{"formula": "CuSbN2", "sg": "I-42d, tetragonal", "xc": "r2SCAN+rVV10", "calculated band gap [eV]": 0.00}
{"formula": "InGa5P2As4", "sg": "Pm, monoclinic", "case": "+2.4% biaxial strain in the (001) plane", "xc": "DFT-HSE06", "calculated smallest valence-to-conduction band gap at the same k-point [eV]": 0.989, "direction-averaged hole mass mh (harmonic mean) [m₀]": 0.162, "energy relative to the unstrained structure [meV/atom]": 13.19, "mean biaxial stress (tension positive) [GPa]": 3.687}